{"compound": "TaNbC2", "space_group": "P4/mmm", "system": "(110) surface, 6.6 Å film", "method": "LDA", "remark": "doubtful", "electronic density of states near the Fermi level (within about 0.2 eV) [states/eV per atom]": 0.420}